Computed values

MgCr2O7 (magnesium chromium oxide) (No. 40) / DFT (PBE) / theoretical density 1.23 g/cm³ / formation energy ΔEcp relative to the most competing phases 24 meV per atom / atomization energy per atom 5.09 eV per atom
ArCr2CCl2 (P-3m1) / r2SCAN+rVV10 / E_form -0.7 eV per atom
BeFO3P (No. 4) / r2SCAN+rVV10 / theoretical density 2.63 g/cm³ / formation energy ΔEcp relative to the most competing phases 8 meV per atom / atomization energy per atom 5.59 eV per atom
Ni-Al compound NiAl3 (No. 63) / r2SCAN meta-GGA / E_form -0.4 eV per atom; vs measured: NiAl3 (ε, Pnma): formation enthalpy = -152 kJ/mol (298 K)